At the DFT-r2SCAN level, Si on Ga's site with added H near the interface of Al2O3 on GaN(0001) (Ga-face GaN(0001)/Al₂O₃, interface no. 1, 6.1 Å on the GaN side) (remark: one site in one model; the passivant doesn't stay bonded at the defect; not checked against measurements) shows a hydrogen binding energy (positive when bound, relative to the free atom) for a charge-conserving reaction at q = +1 of -0.58 eV, a hydrogen binding energy referenced to the free atom (Fermi energy at the GaN valence-band maximum, positive if favourable) of 2.21 eV and a H binding energy E_b (free-atom reference, positive if bound, E_F at GaN midgap) of 1.03 eV.